{"compound": "Pd12AgSn3", "space_group": "P4/mmm", "system": "point defect Cd_Sn (site 1 of 2), 1 out of 6", "method": "r2SCAN+SOC", "remark": "doubtful: it includes the strain energy of another functional's geometry", "substitution energy [eV]": 0.8}
{"compound": "Pd5SnSe2", "system": "point defect Ni_Pd (10-fold site) in a sheet, 1 out of 20", "method": "r²SCAN", "substitution energy [eV]": 0.2}
{"compound": "cryolite-type Na3VF6", "system": "point defect Zr_V, 1 out of 4", "method": "r²SCAN", "substitution energy [eV]": -2.2}
{"compound": "Mg9InGa2", "space_group": "P4/mmm", "system": "point defect Si_Ga, 1 out of 8", "method": "HSE06", "substitution energy [eV]": 0.5}
{"compound": "Ta2VRh", "space_group": "P42/mmc", "system": "point defect Ti_Ta, 1 out of 16", "method": "optB88-vdW", "remark": "doubtful: it includes the strain energy of another functional's geometry", "substitution energy [eV]": -0.4}
{"compound": "ScAlO3 perovskite", "space_group": "Pnma", "system": "Cd substituting for Sc, 1 in 8", "method": "r²SCAN", "substitution energy [eV]": 8.5}
{"compound": "Ca2MgZn4Al3", "space_group": "C222", "system": "Ge substituting for Al (5-fold site), 1 in 9", "method": "PET-OMat-S (machine-learned potential)", "substitution energy [eV]": -0.5}
{"compound": "NiAs-type AlAs", "system": "point defect Ge_As, 1 out of 36", "method": "PET-OMat-S (machine-learned potential)", "substitution energy [eV]": 0.9}
{"compound": "Sr2Zn4InAl3", "space_group": "C222", "system": "Li substituting for Zn (site 2 of 3), 1 in 12", "method": "PBEsol", "remark": "doubtful", "substitution energy [eV]": 0.4}
{"compound": "Y2RhSi3", "space_group": "P63/mmc", "system": "point defect Lu_Y (next to 12 Si), 1 out of 8", "method": "PBEsol", "substitution energy [eV]": 0.3}
{"compound": "TiCu3Al2", "space_group": "P63/mmc", "system": "point defect Si_Al, 1 out of 12", "method": "PBEsol", "substitution energy [eV]": 0.0}
{"compound": "Cu3N", "space_group": "Pm-3m", "system": "point defect Na_Cu, 1 out of 24", "method": "r²SCAN", "substitution energy [eV]": -0.2}